Relaxed structures from a DFT study of interstitial Si inside the layer in free-standing monolayer WSi2N4

They can include metastable forms and reference structures, such as a clean host or a free molecule. Learned potentials proposed many of the starting structures, and made any amorphous part.

A slab (N144Si73W36, charge +1, net moment 1 μB), relaxed in HSE06:
253
Lattice="17.3367 0 0 -8.6683 15.014 0 0 0 23" pbc="T T F"
N 1.472 0.85 7.918
N 15.865 0.853 7.925
N 0.001 3.416 7.897
N -5.709 13.306 7.897
N 5.727 13.316 7.934
N 8.671 13.313 7.925
N 4.343 0.83 8.045
N 12.994 0.832 8.046
N 2.89 3.346 8.045
N 14.446 3.348 8.043
N -1.447 5.86 8.05
N -4.317 10.831 8.05
N 7.217 10.837 8.047
N 10.122 10.837 8.043
N 7.226 0.834 8.058
N 10.111 0.835 8.058
N 5.778 3.336 8.057
N 8.668 3.337 8.055
N 11.558 3.337 8.057
N 4.335 5.84 8.058
N 7.224 5.838 8.055
N 10.113 5.839 8.055
N 13.002 5.842 8.056
N 1.449 5.86 8.05
N -2.887 8.342 8.056
N 0.002 8.348 8.054
N 2.891 8.343 8.058
N 5.778 8.339 8.058
N 8.669 8.341 8.057
N 11.56 8.339 8.056
N -1.438 10.842 8.054
N 1.444 10.843 8.056
N 4.324 10.835 8.054
N -2.869 13.34 8.05
N 0.002 13.346 8.058
N 2.877 13.342 8.054
Si 0.001 1.739 8.319
Si -7.162 14.145 8.319
Si 7.179 14.154 8.329
Si 2.902 1.676 8.509
Si 5.784 1.668 8.543
Si 8.668 1.67 8.544
Si 11.552 1.67 8.544
Si 14.432 1.68 8.511
Si -1.443 4.193 8.512
Si 1.443 4.193 8.512
Si 4.336 4.175 8.543
Si 7.224 4.171 8.543
Si 10.112 4.171 8.543
Si 13 4.176 8.542
Si -2.892 6.679 8.544
Si 0.001 6.685 8.541
Si 2.893 6.68 8.546
Si 5.78 6.672 8.544
Si 8.668 6.672 8.543
Si 11.557 6.672 8.543
Si -4.33 9.17 8.544
Si -1.442 9.177 8.543
Si 1.446 9.177 8.544
Si 4.333 9.172 8.547
Si 7.222 9.17 8.544
Si 10.117 9.17 8.542
Si -5.759 11.668 8.512
Si -2.879 11.672 8.541
Si 0.002 11.678 8.544
Si 2.884 11.675 8.544
Si 5.766 11.668 8.525
Si 8.67 11.659 8.511
Si -4.316 14.167 8.512
Si -1.437 14.18 8.546
Si 1.441 14.181 8.547
Si 4.319 14.173 8.525
N 0.017 1.907 10.066
N -7.009 14.075 10.066
N 7.045 14.077 10.11
N 2.879 1.662 10.26
N 5.771 1.666 10.279
N 8.667 1.669 10.28
N 11.561 1.666 10.28
N 14.447 1.669 10.258
N -1.441 4.175 10.26
N 1.438 4.176 10.26
N 4.328 4.165 10.279
N 7.221 4.169 10.279
N 10.113 4.17 10.279
N 13.005 4.169 10.279
N -2.89 6.673 10.28
N 0 6.674 10.278
N 2.89 6.672 10.282
N 5.779 6.672 10.28
N 8.667 6.673 10.279
N 11.556 6.672 10.279
N -4.335 9.175 10.28
N -1.444 9.176 10.278
N 1.446 9.176 10.279
N 4.336 9.176 10.282
N 7.223 9.179 10.28
N 10.113 9.179 10.279
N -5.773 11.679 10.26
N -2.888 11.677 10.278
N 0.001 11.678 10.279
N 2.891 11.679 10.281
N 5.776 11.681 10.269
N 8.669 11.677 10.258
N -4.333 14.172 10.26
N -1.446 14.181 10.282
N 1.446 14.181 10.282
N 4.335 14.176 10.269
W 0.009 0.005 10.378
W 8.668 0.001 11.521
W 14.446 0.011 11.516
W 1.435 2.506 11.507
W 4.323 2.496 11.517
W 7.219 2.501 11.52
W 10.113 2.502 11.521
W 13.006 2.501 11.518
W 15.884 2.502 11.507
W -2.883 5.002 11.517
W -0.001 5.003 11.516
W 2.881 5 11.518
W 5.775 5.002 11.52
W 8.667 5.004 11.52
W 11.558 5.004 11.52
W -4.335 7.506 11.52
W -1.445 7.508 11.519
W 1.445 7.508 11.52
W 4.335 7.506 11.521
W 7.223 7.508 11.521
W 10.112 7.508 11.52
W -5.778 10.017 11.517
W -2.889 10.009 11.519
W 0.001 10.01 11.521
W 2.89 10.01 11.522
W 5.779 10.017 11.521
W 8.669 10.013 11.518
W -4.336 12.511 11.516
W -1.444 12.511 11.52
W 1.445 12.512 11.522
W 4.338 12.514 11.521
W 7.233 12.506 11.516
W 10.109 12.505 11.507
W -5.781 15.004 11.507
W -2.898 15.009 11.518
W 2.896 15.01 11.521
Si 0.011 0.006 12.581
N 2.866 1.655 12.759
N 5.768 1.665 12.758
N 8.666 1.669 12.761
N 11.563 1.667 12.759
N 14.459 1.669 12.766
N -1.437 4.161 12.767
N 1.431 4.161 12.768
N 4.326 4.163 12.758
N 7.22 4.169 12.761
N 10.113 4.17 12.762
N 13.007 4.168 12.758
N -2.89 6.671 12.758
N 0 6.672 12.76
N 2.889 6.67 12.758
N 5.778 6.671 12.761
N 8.668 6.674 12.762
N 11.557 6.672 12.761
N -4.336 9.176 12.758
N -1.445 9.175 12.761
N 1.445 9.175 12.762
N 4.336 9.176 12.76
N 7.225 9.18 12.759
N 10.113 9.181 12.758
N -5.783 11.689 12.767
N -2.891 11.678 12.76
N 0 11.678 12.762
N 2.891 11.679 12.762
N 5.784 11.691 12.771
N 8.674 11.687 12.766
N -4.349 14.173 12.768
N -1.448 14.181 12.758
N 1.446 14.182 12.76
N 4.348 14.178 12.771
N -0.005 1.703 12.941
N -7.196 14.158 12.941
N 7.208 14.171 12.935
Si 2.887 1.667 14.507
Si 5.778 1.668 14.495
Si 8.667 1.67 14.498
Si 11.556 1.669 14.496
Si 14.445 1.671 14.514
Si -1.446 4.185 14.51
Si 1.444 4.184 14.511
Si 4.333 4.17 14.495
Si 7.223 4.17 14.498
Si 10.112 4.171 14.498
Si 13.001 4.172 14.495
Si -2.892 6.676 14.494
Si 0 6.679 14.496
Si 2.892 6.676 14.494
Si 5.78 6.671 14.498
Si 8.668 6.672 14.498
Si 11.556 6.672 14.497
Si -4.333 9.171 14.494
Si -1.444 9.175 14.497
Si 1.445 9.176 14.498
Si 4.333 9.171 14.496
Si 7.223 9.173 14.496
Si 10.114 9.173 14.495
Si -5.767 11.669 14.511
Si -2.884 11.674 14.496
Si 0 11.677 14.498
Si 2.885 11.675 14.499
Si 5.768 11.67 14.513
Si 8.669 11.675 14.514
Si -4.323 14.172 14.511
Si -1.441 14.181 14.494
Si 1.441 14.181 14.496
Si 4.323 14.175 14.513
Si -0.002 1.717 14.687
Si -7.183 14.154 14.687
Si 7.185 14.158 14.681
N 4.333 0.831 14.982
N 7.222 0.835 14.981
N 10.112 0.835 14.983
N 13 0.833 14.986
N 2.886 3.336 14.982
N 5.776 3.335 14.982
N 8.667 3.337 14.985
N 11.558 3.337 14.982
N 14.448 3.341 14.986
N 1.447 5.849 14.983
N 4.334 5.837 14.981
N 7.223 5.838 14.985
N 10.112 5.838 14.985
N 13.002 5.839 14.982
N -1.448 5.85 14.983
N -2.89 8.341 14.982
N 0 8.344 14.985
N 2.89 8.34 14.983
N 5.78 8.34 14.983
N 8.669 8.342 14.982
N 11.557 8.34 14.982
N -4.326 10.835 14.983
N -1.443 10.842 14.985
N 1.443 10.842 14.986
N 4.327 10.836 14.986
N 7.222 10.842 14.986
N 10.117 10.842 14.986
N -2.879 13.343 14.983
N -0.001 13.347 14.983
N 2.879 13.343 14.986
N 1.457 0.841 15.102
N 15.876 0.843 15.103
N -0.001 3.392 15.083
N -5.731 13.317 15.083
N 5.734 13.32 15.078
N 8.668 13.328 15.103

A slab (N144Si73W36, charge +1, net moment 3 μB), relaxed in HSE06:
253
Lattice="17.3367 0 0 -8.6683 15.014 0 0 0 23" pbc="T T F"
N 1.466 0.846 7.941
N 15.871 0.846 7.942
N 0 3.416 7.908
N -5.71 13.306 7.909
N 5.71 13.306 7.908
N 8.668 13.321 7.941
N 4.342 0.83 8.045
N 12.995 0.83 8.045
N 2.889 3.345 8.045
N 14.447 3.345 8.045
N -1.448 5.859 8.049
N 1.448 5.859 8.049
N -4.318 10.83 8.049
N 4.318 10.83 8.049
N 7.216 10.839 8.045
N 10.121 10.839 8.045
N -2.87 13.339 8.049
N 2.87 13.339 8.049
N 7.226 0.834 8.056
N 10.111 0.834 8.056
N 5.778 3.336 8.055
N 8.668 3.337 8.053
N 11.558 3.336 8.055
N 4.335 5.841 8.056
N 7.224 5.839 8.053
N 10.113 5.839 8.053
N 13.002 5.841 8.056
N -2.889 8.342 8.056
N 0 8.347 8.052
N 2.889 8.342 8.056
N 5.778 8.34 8.056
N 8.668 8.342 8.055
N 11.559 8.34 8.056
N -1.44 10.841 8.052
N 1.44 10.841 8.052
N 0 13.345 8.056
Si 0 1.744 8.343
Si -7.158 14.142 8.343
Si 7.158 14.142 8.343
Si 2.902 1.676 8.514
Si 5.784 1.668 8.541
Si 8.668 1.67 8.542
Si 11.553 1.668 8.541
Si 14.435 1.675 8.514
Si -1.445 4.194 8.515
Si 1.445 4.194 8.515
Si 4.336 4.175 8.541
Si 7.224 4.171 8.541
Si 10.112 4.171 8.541
Si 13 4.175 8.541
Si -2.893 6.679 8.544
Si 0 6.685 8.539
Si 2.893 6.679 8.544
Si 5.78 6.672 8.542
Si 8.668 6.672 8.541
Si 11.556 6.672 8.542
Si -4.33 9.169 8.544
Si -1.444 9.176 8.541
Si 1.444 9.176 8.541
Si 4.33 9.169 8.544
Si 7.221 9.171 8.541
Si 10.115 9.171 8.541
Si -5.759 11.666 8.515
Si -2.879 11.672 8.539
Si 0 11.676 8.541
Si 2.879 11.672 8.539
Si 5.758 11.666 8.515
Si 8.668 11.663 8.514
Si -4.314 14.168 8.515
Si -1.438 14.18 8.544
Si 1.438 14.18 8.544
Si 4.314 14.168 8.515
N 0 1.93 10.095
N -6.998 14.049 10.096
N 6.997 14.049 10.095
W 0 0 10.34
N 2.883 1.665 10.258
N 5.774 1.666 10.278
N 8.668 1.669 10.278
N 11.563 1.666 10.278
N 14.454 1.665 10.258
N -1.442 4.185 10.263
N 1.442 4.185 10.263
N 4.33 4.167 10.278
N 7.222 4.17 10.277
N 10.114 4.17 10.277
N 13.007 4.167 10.278
N -2.891 6.673 10.28
N 0 6.678 10.277
N 2.89 6.673 10.28
N 5.78 6.672 10.278
N 8.668 6.674 10.277
N 11.557 6.672 10.278
N -4.334 9.174 10.28
N -1.445 9.175 10.277
N 1.445 9.175 10.277
N 4.334 9.174 10.28
N 7.224 9.181 10.278
N 10.112 9.181 10.278
N -5.765 11.673 10.263
N -2.885 11.675 10.277
N 0 11.677 10.277
N 2.885 11.675 10.277
N 5.765 11.673 10.263
N 8.668 11.685 10.258
N -4.324 14.171 10.263
N -1.444 14.181 10.28
N 1.444 14.181 10.28
N 4.324 14.17 10.263
W 8.668 0.002 11.519
W -1.439 2.511 11.502
W 1.439 2.512 11.502
W 4.325 2.497 11.515
W 7.221 2.502 11.518
W 10.115 2.502 11.518
W 13.011 2.497 11.515
W -2.884 5.004 11.517
W 0 5.011 11.517
W 2.884 5.004 11.517
W 5.777 5.003 11.518
W 8.668 5.005 11.518
W 11.56 5.003 11.518
W -4.335 7.506 11.519
W -1.445 7.509 11.519
W 1.445 7.509 11.519
W 4.335 7.506 11.519
W 7.224 7.509 11.518
W 10.113 7.509 11.518
W -5.777 10.014 11.517
W -2.888 10.008 11.519
W 0 10.009 11.52
W 2.888 10.008 11.519
W 5.777 10.014 11.517
W 8.668 10.02 11.515
W -7.213 12.513 11.502
W -4.329 12.509 11.517
W -1.443 12.511 11.519
W 1.443 12.511 11.519
W 4.329 12.509 11.517
W 7.213 12.512 11.502
W -5.774 15.004 11.502
W -2.893 15.01 11.517
W 2.893 15.01 11.517
W 5.774 15.004 11.502
Si 0 0 12.533
N 2.87 1.657 12.753
N 5.771 1.666 12.756
N 8.668 1.67 12.759
N 11.565 1.666 12.756
N 14.467 1.657 12.753
N -1.435 4.165 12.763
N 1.435 4.165 12.763
N 4.329 4.165 12.756
N 7.222 4.17 12.76
N 10.115 4.17 12.76
N 13.008 4.165 12.756
N -2.89 6.672 12.758
N 0 6.676 12.761
N 2.89 6.672 12.758
N 5.78 6.672 12.759
N 8.668 6.675 12.76
N 11.557 6.672 12.759
N -4.336 9.175 12.758
N -1.445 9.175 12.762
N 1.445 9.175 12.762
N 4.336 9.175 12.758
N 7.226 9.183 12.756
N 10.111 9.183 12.756
N -5.779 11.689 12.763
N -2.887 11.676 12.761
N 0 11.678 12.762
N 2.887 11.676 12.761
N 5.779 11.689 12.763
N 8.668 11.7 12.753
N -4.344 14.174 12.763
N -1.446 14.181 12.758
N 1.446 14.181 12.758
N 4.344 14.174 12.763
N 0 1.698 12.928
N -7.198 14.165 12.928
N 7.198 14.165 12.928
Si 2.888 1.667 14.5
Si 5.779 1.669 14.493
Si 8.668 1.67 14.496
Si 11.557 1.669 14.493
Si 14.449 1.667 14.5
Si -1.446 4.184 14.507
Si 1.446 4.184 14.507
Si 4.335 4.171 14.493
Si 7.224 4.171 14.496
Si 10.113 4.171 14.496
Si 13.002 4.171 14.493
Si -2.892 6.676 14.494
Si 0 6.679 14.497
Si 2.892 6.676 14.494
Si 5.781 6.672 14.496
Si 8.668 6.673 14.496
Si 11.556 6.672 14.496
Si -4.333 9.171 14.494
Si -1.444 9.175 14.497
Si 1.444 9.175 14.498
Si 4.333 9.171 14.494
Si 7.224 9.175 14.493
Si 10.113 9.175 14.493
Si -5.768 11.67 14.507
Si -2.884 11.674 14.497
Si 0 11.677 14.498
Si 2.884 11.674 14.497
Si 5.768 11.67 14.507
Si 8.668 11.679 14.5
Si -4.322 14.174 14.507
Si -1.441 14.181 14.494
Si 1.441 14.181 14.494
Si 4.322 14.174 14.507
Si 0 1.714 14.673
Si -7.184 14.157 14.673
Si 7.184 14.157 14.673
N 4.333 0.833 14.979
N 7.223 0.835 14.98
N 10.114 0.835 14.98
N 13.003 0.833 14.979
N 2.888 3.337 14.979
N 5.778 3.336 14.981
N 8.668 3.337 14.983
N 11.559 3.336 14.981
N 14.449 3.337 14.979
N -1.448 5.849 14.982
N 1.448 5.849 14.982
N 4.335 5.838 14.98
N 7.224 5.838 14.983
N 10.112 5.838 14.983
N 13.002 5.838 14.98
N -2.89 8.341 14.982
N 0 8.344 14.986
N 2.89 8.341 14.982
N 5.78 8.341 14.98
N 8.668 8.343 14.981
N 11.556 8.341 14.98
N -4.327 10.836 14.982
N -1.443 10.842 14.986
N 1.443 10.842 14.986
N 4.327 10.836 14.982
N 7.223 10.845 14.979
N 10.114 10.845 14.979
N -2.879 13.343 14.982
N 0 13.347 14.982
N 2.879 13.343 14.982
N 1.457 0.841 15.092
N 15.879 0.841 15.092
N 0 3.389 15.073
N -5.733 13.319 15.073
N 5.733 13.319 15.073
N 8.668 13.331 15.092

A slab (N144Si73W36, net moment 2 μB), relaxed in HSE06:
253
Lattice="17.3367 0 0 -8.6683 15.014 0 0 0 23" pbc="T T F"
N 1.477 0.853 7.914
N 15.861 0.852 7.915
N 0 3.409 7.898
N -5.717 13.31 7.899
N 5.717 13.31 7.898
N 8.669 13.308 7.914
N 4.345 0.83 8.038
N 12.992 0.83 8.038
N 2.891 3.348 8.038
N 8.668 3.337 8.049
N 14.446 3.348 8.038
N 7.224 5.838 8.05
N 10.113 5.838 8.049
N -1.448 5.858 8.043
N 1.448 5.858 8.043
N 0 8.346 8.046
N -4.319 10.831 8.043
N -1.44 10.841 8.047
N 1.44 10.841 8.047
N 4.319 10.831 8.043
N 7.215 10.836 8.038
N 10.122 10.836 8.038
N -2.871 13.339 8.043
N 2.871 13.339 8.043
N 7.226 0.834 8.051
N 10.111 0.834 8.051
N 5.779 3.336 8.051
N 11.558 3.336 8.051
N 4.335 5.841 8.051
N 13.002 5.841 8.051
N -2.889 8.341 8.05
N 2.889 8.341 8.05
N 5.778 8.339 8.051
N 8.669 8.341 8.051
N 11.559 8.339 8.051
N 0 13.345 8.05
Si 0.001 1.724 8.353
Si -7.176 14.152 8.354
Si 7.176 14.152 8.354
Si 2.899 1.674 8.507
Si 5.782 1.666 8.542
Si 8.668 1.669 8.543
Si 11.555 1.667 8.542
Si 14.438 1.674 8.508
Si -1.439 4.187 8.512
Si 1.439 4.187 8.512
Si 4.334 4.173 8.542
Si 7.224 4.17 8.542
Si 10.113 4.17 8.542
Si 13.003 4.174 8.542
Si -2.891 6.677 8.543
Si 0 6.681 8.539
Si 2.891 6.677 8.543
Si 5.78 6.672 8.543
Si 8.669 6.673 8.542
Si 11.557 6.672 8.543
Si -4.331 9.172 8.543
Si -1.444 9.176 8.541
Si 1.444 9.176 8.541
Si 4.331 9.171 8.543
Si 7.221 9.173 8.542
Si 10.116 9.174 8.542
Si -5.762 11.674 8.512
Si -2.882 11.673 8.539
Si 0 11.677 8.541
Si 2.882 11.673 8.539
Si 5.762 11.674 8.512
Si 8.669 11.666 8.508
Si -4.323 14.167 8.512
Si -1.44 14.179 8.543
Si 1.44 14.179 8.543
Si 4.323 14.167 8.512
N 0 1.924 10.084
N -7.003 14.052 10.084
N 7.002 14.052 10.084
N 2.89 1.669 10.253
N 5.776 1.666 10.276
N 8.668 1.669 10.277
N 11.561 1.666 10.276
N 14.447 1.668 10.253
N -1.442 4.183 10.258
N 1.442 4.183 10.258
N 4.331 4.169 10.276
N 7.223 4.17 10.276
N 10.114 4.17 10.276
N 13.006 4.169 10.276
N -2.89 6.673 10.277
N 0 6.676 10.274
N 2.89 6.673 10.277
N 5.78 6.672 10.277
N 8.669 6.674 10.276
N 11.557 6.672 10.276
N -4.334 9.174 10.277
N -1.444 9.175 10.275
N 1.444 9.175 10.275
N 4.334 9.174 10.277
N 7.223 9.179 10.276
N 10.114 9.179 10.276
N -5.767 11.674 10.258
N -2.886 11.676 10.274
N 0 11.677 10.275
N 2.887 11.676 10.274
N 5.767 11.674 10.258
N 8.668 11.676 10.253
N -4.325 14.171 10.258
N -1.444 14.18 10.277
N 1.444 14.18 10.277
N 4.325 14.171 10.258
W -0.001 0.001 10.387
W 2.893 -0.001 11.502
W 8.668 0.001 11.517
W 14.444 -0.001 11.502
W -1.445 2.506 11.502
W 1.446 2.505 11.501
W 4.327 2.498 11.514
W 7.221 2.501 11.517
W 10.115 2.501 11.517
W 13.01 2.498 11.513
W -2.881 5.003 11.515
W 0 5.005 11.514
W 2.882 5.003 11.515
W 5.777 5.003 11.517
W 8.668 5.004 11.517
W 11.56 5.003 11.517
W -4.335 7.506 11.517
W -1.445 7.508 11.517
W 1.445 7.508 11.517
W 4.335 7.506 11.517
W 7.224 7.509 11.517
W 10.113 7.509 11.517
W -5.776 10.017 11.515
W -2.888 10.009 11.517
W 0 10.009 11.517
W 2.889 10.009 11.517
W 5.777 10.017 11.515
W 8.669 10.017 11.513
W -7.221 12.509 11.502
W -4.333 12.511 11.514
W -1.444 12.511 11.517
W 1.444 12.511 11.517
W 4.334 12.511 11.514
W 7.222 12.509 11.502
W -2.895 15.008 11.515
W 2.895 15.008 11.515
Si 0.001 0 12.561
N 2.878 1.662 12.757
N 5.773 1.665 12.755
N 8.668 1.669 12.758
N 11.564 1.665 12.755
N 14.459 1.662 12.757
N -1.435 4.165 12.765
N 1.435 4.165 12.765
N 4.329 4.167 12.755
N 7.222 4.17 12.759
N 10.115 4.17 12.758
N 13.008 4.167 12.755
N -2.889 6.672 12.756
N 0 6.674 12.758
N 2.889 6.672 12.756
N 5.78 6.672 12.758
N 8.669 6.674 12.759
N 11.557 6.672 12.758
N -4.335 9.176 12.756
N -1.444 9.175 12.759
N 1.445 9.175 12.759
N 4.335 9.176 12.756
N 7.224 9.181 12.755
N 10.113 9.181 12.755
N -5.778 11.689 12.765
N -2.888 11.677 12.758
N 0 11.677 12.759
N 2.888 11.677 12.758
N 5.778 11.688 12.765
N 8.669 11.69 12.757
N -4.344 14.174 12.765
N -1.446 14.18 12.756
N 1.446 14.18 12.756
N 4.344 14.174 12.765
N 0.001 1.701 12.934
N -7.195 14.163 12.934
N 7.196 14.163 12.934
Si 2.889 1.667 14.498
Si 5.778 1.667 14.488
Si 8.668 1.669 14.491
Si 11.558 1.667 14.488
Si 14.448 1.668 14.498
Si -1.444 4.183 14.503
Si 1.444 4.183 14.503
Si 4.333 4.17 14.488
Si 7.223 4.17 14.492
Si 10.114 4.17 14.492
Si 13.004 4.17 14.488
Si -2.891 6.676 14.489
Si 0 6.678 14.491
Si 2.891 6.675 14.489
Si 5.78 6.672 14.491
Si 8.668 6.673 14.492
Si 11.557 6.672 14.491
Si -4.333 9.172 14.489
Si -1.444 9.175 14.492
Si 1.444 9.175 14.492
Si 4.333 9.172 14.489
Si 7.223 9.176 14.488
Si 10.114 9.176 14.488
Si -5.768 11.672 14.503
Si -2.884 11.675 14.491
Si 0 11.677 14.492
Si 2.885 11.675 14.491
Si 5.768 11.672 14.503
Si 8.669 11.678 14.498
Si -4.324 14.173 14.503
Si -1.441 14.18 14.489
Si 1.441 14.18 14.489
Si 4.324 14.173 14.503
Si 0 1.713 14.67
Si -7.184 14.157 14.67
Si 7.185 14.157 14.67
N 4.336 0.832 14.984
N 7.224 0.835 14.982
N 10.113 0.835 14.982
N 13.001 0.832 14.984
N 2.888 3.339 14.984
N 5.778 3.335 14.982
N 8.668 3.337 14.986
N 11.559 3.336 14.982
N 14.449 3.339 14.984
N 1.448 5.85 14.985
N 4.335 5.838 14.982
N 7.224 5.838 14.986
N 10.113 5.838 14.986
N 13.002 5.838 14.982
N -1.447 5.85 14.985
N -2.89 8.341 14.984
N 0 8.344 14.987
N 2.89 8.341 14.984
N 5.78 8.341 14.982
N 8.668 8.342 14.982
N 11.557 8.341 14.982
N -4.326 10.835 14.985
N -1.442 10.842 14.987
N 1.442 10.842 14.987
N 4.326 10.835 14.985
N 7.221 10.843 14.984
N 10.116 10.843 14.984
N -2.878 13.342 14.985
N 0 13.346 14.984
N 2.878 13.342 14.985
N 1.46 0.843 15.102
N 15.877 0.843 15.102
N 0 3.391 15.081
N -5.732 13.318 15.081
N 5.732 13.318 15.081
N 8.669 13.328 15.102

A slab (N144Si73W36, charge -1, net moment 1 μB), relaxed in r2SCAN+rVV10:
253
Lattice="17.354 0 0 -8.677 15.029 0 0 0 23" pbc="T T F"
N 15.876 0.841 7.923
N 1.541 0.89 7.86
N 0.008 3.375 7.944
N -5.751 13.349 7.944
N 5.688 13.304 7.852
N 8.666 13.328 7.922
N 13.005 0.826 8.049
N 4.309 10.832 8.049
N 7.218 10.849 8.048
N 2.859 13.345 8.049
N 4.371 0.836 8.053
N 7.241 0.835 8.066
N 10.122 0.833 8.065
N 5.792 3.344 8.07
N 8.682 3.341 8.066
N 11.572 3.338 8.067
N 14.462 3.346 8.052
N 2.909 3.368 8.053
N 7.234 5.848 8.066
N 10.125 5.846 8.065
N 13.015 5.844 8.067
N -1.449 5.852 8.059
N 1.447 5.856 8.058
N 4.344 5.853 8.066
N -2.896 8.347 8.066
N -0.006 8.349 8.061
N 2.885 8.344 8.064
N 5.782 8.35 8.065
N 11.568 8.349 8.067
N 8.677 8.353 8.066
N -4.334 10.849 8.059
N -1.45 10.85 8.061
N 1.43 10.845 8.058
N 10.128 10.852 8.052
N -2.882 13.354 8.058
N -0.008 13.356 8.063
Si 7.153 14.149 8.331
Si 0.044 1.655 8.43
Si -7.223 14.239 8.431
Si 2.923 1.688 8.508
Si 14.462 1.667 8.523
Si -1.427 4.169 8.533
Si 1.439 4.176 8.534
Si -5.781 11.709 8.533
Si 5.755 11.683 8.514
Si 8.674 11.691 8.523
Si -4.341 14.188 8.534
Si 4.318 14.172 8.514
Si 5.797 1.671 8.565
Si 8.682 1.67 8.564
Si 11.571 1.665 8.561
Si 4.345 4.185 8.565
Si 7.236 4.178 8.564
Si 10.128 4.175 8.563
Si 13.022 4.173 8.563
Si -2.891 6.678 8.563
Si -0.002 6.679 8.559
Si 2.89 6.678 8.562
Si 5.787 6.683 8.564
Si 8.68 6.684 8.563
Si 11.571 6.681 8.563
Si -4.34 9.187 8.563
Si -1.451 9.182 8.56
Si 1.438 9.179 8.559
Si 4.329 9.176 8.561
Si 7.227 9.189 8.561
Si 10.125 9.191 8.562
Si -2.894 11.688 8.558
Si -0.009 11.685 8.559
Si 2.874 11.679 8.552
Si -1.449 14.193 8.562
Si 1.434 14.19 8.561
N 6.911 14.009 10.041
N -0.005 1.903 10.144
N -7.033 14.075 10.145
N 2.899 1.674 10.263
N 5.791 1.67 10.297
N 8.681 1.672 10.296
N 11.574 1.667 10.293
N 14.469 1.666 10.269
N -1.441 4.184 10.278
N 1.448 4.188 10.28
N 4.342 4.18 10.297
N 7.236 4.178 10.296
N 10.128 4.175 10.295
N 13.022 4.17 10.296
N -2.892 6.678 10.296
N -0.001 6.681 10.293
N 2.893 6.679 10.295
N 5.788 6.682 10.296
N 8.68 6.684 10.295
N 11.57 6.68 10.296
N -4.34 9.186 10.296
N -1.449 9.183 10.293
N 1.441 9.182 10.292
N 4.333 9.18 10.294
N 7.23 9.19 10.293
N 10.122 9.193 10.296
N -5.775 11.69 10.278
N -2.892 11.688 10.293
N -0.005 11.687 10.292
N 2.879 11.682 10.287
N 5.754 11.672 10.263
N 8.677 11.697 10.268
N -4.327 14.19 10.279
N -1.446 14.195 10.295
N 1.439 14.192 10.294
N 4.308 14.176 10.263
W 8.562 14.965 10.372
W 2.899 0.013 11.531
W 8.676 0 11.544
W -1.429 2.508 11.531
W 1.461 2.505 11.531
W 4.338 2.505 11.54
W 7.234 2.506 11.546
W 10.13 2.504 11.544
W 13.029 2.494 11.539
W -2.881 5.004 11.544
W 0 5.008 11.544
W 2.885 5.009 11.544
W 5.787 5.012 11.546
W 8.681 5.012 11.545
W 11.575 5.008 11.544
W -4.338 7.515 11.544
W -1.446 7.514 11.544
W 1.445 7.514 11.544
W 4.338 7.514 11.544
W 7.233 7.521 11.544
W 10.124 7.521 11.544
W -5.784 10.032 11.544
W -2.893 10.02 11.544
W -0.003 10.018 11.544
W 2.886 10.016 11.542
W 5.777 10.026 11.538
W 8.674 10.036 11.539
W -7.221 12.538 11.531
W -4.341 12.525 11.543
W -1.448 12.524 11.544
W 1.44 12.521 11.542
W 4.326 12.517 11.535
W 7.206 12.529 11.511
W -2.896 15.024 11.544
W 2.895 15.02 11.538
W 5.777 15.005 11.51
Si 0.034 0.02 12.532
N 2.897 1.673 12.8
N 5.786 1.669 12.792
N 8.681 1.671 12.794
N 11.578 1.664 12.789
N 14.479 1.653 12.789
N -1.436 4.169 12.806
N 1.442 4.172 12.802
N 4.338 4.176 12.792
N 7.235 4.177 12.796
N 10.129 4.174 12.795
N 13.023 4.167 12.791
N -2.892 6.678 12.793
N -0.001 6.681 12.796
N 2.892 6.68 12.794
N 5.788 6.683 12.795
N 8.679 6.684 12.795
N 11.57 6.68 12.794
N -4.34 9.186 12.793
N -1.448 9.184 12.796
N 1.443 9.183 12.795
N 4.336 9.185 12.791
N 7.23 9.195 12.789
N 10.12 9.195 12.79
N -5.785 11.702 12.805
N -2.892 11.688 12.795
N -0.003 11.687 12.795
N 2.884 11.685 12.793
N 5.775 11.699 12.796
N 8.671 11.712 12.789
N -4.343 14.193 12.801
N -1.446 14.194 12.794
N 1.445 14.192 12.791
N 4.342 14.181 12.796
N 0.018 1.707 12.968
N -7.19 14.192 12.968
N 7.224 14.19 12.951
Si 2.897 1.673 14.536
Si 5.787 1.67 14.522
Si 8.68 1.671 14.525
Si 11.575 1.667 14.52
Si 14.469 1.666 14.522
Si -1.444 4.184 14.54
Si 1.447 4.187 14.536
Si 4.34 4.177 14.522
Si 7.233 4.176 14.527
Si 10.127 4.174 14.526
Si 13.02 4.172 14.522
Si -2.893 6.681 14.523
Si 0 6.684 14.526
Si 2.895 6.684 14.524
Si 5.787 6.682 14.525
Si 8.678 6.683 14.526
Si 11.57 6.68 14.525
Si -4.338 9.183 14.523
Si -1.447 9.184 14.527
Si 1.445 9.185 14.526
Si 4.337 9.184 14.522
Si 7.231 9.191 14.52
Si 10.123 9.19 14.521
Si -5.776 11.687 14.539
Si -2.889 11.687 14.526
Si 0 11.689 14.526
Si 2.888 11.687 14.524
Si 5.776 11.688 14.53
Si 8.677 11.698 14.522
Si -4.328 14.19 14.536
Si -1.442 14.194 14.524
Si 1.445 14.193 14.522
Si 4.333 14.187 14.531
Si 0.006 1.712 14.697
Si -7.192 14.178 14.696
Si 7.203 14.178 14.679
N 4.346 0.834 15.029
N 7.235 0.836 15.023
N 10.126 0.835 15.021
N 13.017 0.832 15.021
N 2.895 3.347 15.029
N 5.787 3.341 15.023
N 8.68 3.341 15.026
N 11.572 3.338 15.021
N 14.464 3.34 15.025
N 4.341 5.848 15.023
N 7.233 5.847 15.026
N 10.124 5.845 15.025
N 13.015 5.843 15.021
N -1.449 5.856 15.028
N 1.45 5.858 15.027
N -2.893 8.349 15.024
N -0.001 8.353 15.028
N 2.893 8.351 15.024
N 5.786 8.352 15.021
N 8.677 8.353 15.021
N 11.568 8.35 15.021
N -4.33 10.847 15.028
N 4.331 10.849 15.024
N -1.444 10.853 15.028
N 1.443 10.853 15.027
N 7.229 10.857 15.021
N 10.124 10.856 15.025
N -2.879 13.356 15.026
N 0.002 13.359 15.024
N 2.883 13.356 15.024
N 1.47 0.849 15.148
N 15.897 0.846 15.14
N 0.003 3.394 15.122
N -5.737 13.335 15.121
N 5.746 13.337 15.107
N 8.681 13.344 15.139
